First-principles data

| compound | system | theory | remark | result |
|---|---|---|---|---|
| Ga-on-Al substitution close to the Al2O3/Al0.25Ga0.75N(0001) heterointerface | 2.8 Å into the amorphous Al2O3 from interface 1, the Ga face, (0001), of Al0.25Ga0.75N against Al2O3, at a site bonded to 6 O, Fermi level at the VBM of Al0.25Ga0.75N, against α-Ga and fcc Al | HSE06 | one site in one model; a hybrid's energy for a metal is a doubtful reference; not checked against measurements | ΔHf (q = 0) 3.24 eV |
| CH3C(O)CHC(CH2)O adsorbed on Si-terminated PtSi(011) (axes b < a < c) precovered with 15.8 Si per nm² | 1.58 nm² cell | rev-vdW-DF2 | this method missed its lab check on clean surfaces; the surface itself rearranges; the layer rearranges into a higher form than its reference, and a lower one may exist; the search may have missed a lower arrangement of the layer | formation energy E_f with respect to gaseous CH4, H2O and H2 3.85 eV; ΔE_ads relative to the clean surface (positive = weaker adsorption) 0.44 eV |
| V_O defect in the vicinity of the interface between Al2O3 and the As-terminated (001) surface of In0.5Ga0.5As | 5.2 Å into the amorphous Al2O3 from interface 1, the upper As-terminated (001) face of In0.5Ga0.5As against Al2O3, at a site bonded to 3 Al, Fermi level at the VBM of In0.5Ga0.5As, against O2 molecules | HSE06 | one site in one model; not converged with the cell's size; a lower structure may be missing; not checked against measurements | ΔHf (q = +2) 4.59 eV |
| interstitial H near the interface of SiO2 on the polar faces of Al0.25Ga0.75N | 2.6 Å into the Al0.25Ga0.75N from interface 2, the N face, (000-1), of Al0.25Ga0.75N against SiO2, bonded to 1 N at charge +1, bonded to 3 Al at charge -1, Fermi level at the VBM of Al0.25Ga0.75N, against H2 molecules | HSE06 | one site in one model; not checked against measurements | ΔHf (q = +1) -1.64 eV |
| AlH(CH3) at Al-terminated ZrAl3(110) (D0₂₃ phase) | - | r²SCAN+rVV10//rev-vdW-DF2 | the same calculation in rev-vdW-DF2 missed its lab check | ΔEf vs. Al(s) and CH4(g) -0.20 eV |
| adsorbed SiHBr2 on the Mo–Si-terminated t-MoSi2(110) surface (t = tetragonal) | - | r²SCAN+rVV10//rev-vdW-DF2 | the same calculation in rev-vdW-DF2 missed its lab check; some starts fell apart, so it may be short-lived | formation energy E_f with respect to gaseous HBr, SiH4 and H2 -3.44 eV |
| oxygen interstitial near the heterointerface of an amorphous Al2O3 film on amorphous SiO2 | 3.4 Å into the amorphous Al2O3 from interface 1, bonded to 1 O + 1 Si at charge +1, bonded to 2 Si at charge -2, Fermi level at the VBM of amorphous Al2O3, against O2 molecules | HSE06 | one site in one model; the defect moves or rebonds away from this site; not checked against measurements | ΔHf (q = 0) 1.07 eV |
| SiH2CH3 adsorbed on Ni/Si-terminated NiSi(111) precovered with 7.8 Ni per nm² | 1.16 nm² cell | optB88-vdW//rev-vdW-DF2 | the same calculation in rev-vdW-DF2 missed its lab check on clean surfaces; a bond is so stretched that an adsorbate may be little more than its pieces; an adsorbed state may be short-lived | formation energy E_f with respect to gaseous CH4, SiH4 and H2 -1.43 eV; ΔE_ads relative to the clean surface (positive = weaker adsorption) -0.68 eV |
| interstitial H near the interface of HfO2 on GaN(0001) | 1.3 Å into the amorphous HfO2 from interface 1, the Ga face, (0001), of GaN against HfO2, bonded to 1 O at charge +1, bonded to 2 Hf at charge -1, Fermi level at the VBM of GaN, against H2 molecules | r2SCAN | one site in one model; not checked against measurements | ΔHf (q = +1) -2.26 eV |
| cyclo[CCHCHCHCH] adsorbed on Si-terminated NiSi2(111) precovered with 15.6 Si per nm² | 1.15 nm² cell | RPBE//rev-vdW-DF2 | the same calculation in rev-vdW-DF2 missed its lab check on clean surfaces; the surface itself rearranges; the layer rearranges into a lower form than its reference | E_f (vs. CH4(g), H2(g)) 6.51 eV |
| tungsten vacancy close to the a-HfO2/ML-WSe2 interface | 3.2 Å into the monolayer WSe2 from interface 2, at a site bonded to 6 Se, Fermi level at the VBM of monolayer WSe2, against bcc W | r²SCAN+rVV10 | one site in one model; a broken-symmetry spin state; not checked against measurements | ΔHf (q = -2) 5.92 eV |
| substitutional Si on the C site near the SiO2/4H-SiC(1-100) interface | 1.0 Å into the 4H-SiC from interface 2, at a site bonded to 4 Si, Fermi level at the VBM of 4H-SiC, against Si and graphite | HSE06 | one site in one model; not checked against measurements | ΔHf (q = +1) 3.43 eV; ΔHf (q = 0) 3.87 eV |